First-principles data

compound & case & method & remark & result \\
\hline
wurtzite Zn$_{0.67}$Mg$_{0.33}$O with hafnium substituted on 4.17% of cation sites and a compensating cation-vacancy concentration of 4.17% of cation sites & zero pressure, one Zn$_{28}$Mg$_{16}$Hf$_{2}$O$_{48}$ SQS, single-domain state & r2SCAN+rVV10 & not checked against measurements & piezoelectric constant e33 1.90 C/m²; piezoelectric constant e31 -0.50 C/m²; piezoelectric constant e15 -0.37 C/m²; piezoelectric constant e31,f of a clamped film -2.14 C/m² \\
polar orthorhombic (Pca21) HfO2 with La on 6.25% of the cation sites, compensating vacancies on 1.56% of the O sites and uncompensated vacancies on 1.56% of the O sites & stress-free, one quasi-random Hf30La2O62 cell, single domain, axis 1 the long one and 3 along the polarization as counted from fluorite & hybrid DFT (HSE06) & not checked against measurements & piezoelectric constant e33 -1.44 C/m²; piezoelectric constant e31 -1.94 C/m²; piezoelectric constant e32 -1.53 C/m²; piezoelectric constant e15 -0.38 C/m²; piezoelectric constant e24 0.46 C/m² \\
polar orthorhombic (Pca21) ZrO2 with Ce on 6.25% of the cation sites & (001) film at +3% biaxial strain, one quasi-random Zr30Ce2O64 cell, single domain, axis 1 the long one and 3 along the polarization as counted from fluorite & r2SCAN+rVV10 & not checked against measurements & piezoelectric constant e33 -2.66 C/m²; piezoelectric constant e31 -3.85 C/m²; piezoelectric constant e32 -2.52 C/m²; piezoelectric constant e15 -0.69 C/m²; piezoelectric constant e24 0.42 C/m² \\
wurtzite GaN with Lu on 16.7% of the cation sites & (0001) film at -1% biaxial strain, one quasi-random Ga40Lu8N48 cell, single domain & r2SCAN+rVV10 & not checked against measurements & piezoelectric constant e33 1.03 C/m²; piezoelectric constant e31 -0.57 C/m²; piezoelectric constant e15 -0.36 C/m²; piezoelectric constant e31,f of a clamped film -0.96 C/m² \\
wurtzite Zn$_{0.67}$Mg$_{0.33}$O with zirconium substituted on 2.08% of cation sites and a compensating cation-vacancy concentration of 2.08% of cation sites & zero pressure, one Zn$_{30}$Mg$_{16}$ZrO$_{48}$ SQS, single-domain state & DFT (r2SCAN) & not checked against measurements & piezoelectric constant e33 1.74 C/m²; piezoelectric constant e31 -0.56 C/m²; piezoelectric constant e15 -0.40 C/m²; piezoelectric constant e31,f of a clamped film -1.76 C/m² \\
wurtzite-structure AlN containing 16.7 at.% magnesium and 16.7 at.% silicon relative to total cations & (0001) thin film under +2% biaxial strain, one quasirandom Al$_{32}$Mg$_{8}$Si$_{8}$N$_{48}$ supercell, monodomain state & DFT (LDA) & not checked against measurements & piezoelectric constant e33 2.02 C/m²; piezoelectric constant e31 -0.53 C/m²; piezoelectric constant e15 -0.22 C/m²; piezoelectric constant e31,f of a clamped film -1.32 C/m² \\
wurtzite AlN alloyed with Sc at 41.7% of the cation sites & (0001) thin film under -2% biaxial strain, one quasirandom Al$_{28}$Sc$_{20}$N$_{48}$ supercell, monodomain state & r2SCAN+rVV10 & not checked against measurements & piezoelectric constant e33 2.01 C/m²; piezoelectric constant e31 -0.77 C/m²; piezoelectric constant e15 -0.36 C/m²; piezoelectric constant e31,f of a clamped film -2.02 C/m² \\
wurtzite AlN with Li on 4.17% of the cation sites and Si on 8.33% of the cation sites & stress-free, one quasi-random Al42Si4Li2N48 cell, single domain & hybrid DFT (HSE06) & not checked against measurements & piezoelectric constant e33 1.51 C/m²; piezoelectric constant e31 -0.58 C/m²; piezoelectric constant e15 -0.31 C/m²; piezoelectric constant e31,f of a clamped film -1.01 C/m² \\